DFT results

We ran BLYP on Cs$_{2}$AcLaSeS$_{3}$ in Pm and found that its calculated E$_{g}$^dir is 2.563 eV.
We ran r2SCAN0+SOC on beta-TeO$_{3}$ and found that its calculated E$_{g}$^dir is 4.010 eV.
We ran LDA (VWN) on MgTiRhAl in F$\bar{4}$3m and found that its calculated E$_{g}$^dir is 1.295 eV.
When AlSiCN in P3m1 is calculated with PBEsol, the calculated E$_{g}$^dir is 4.104 eV.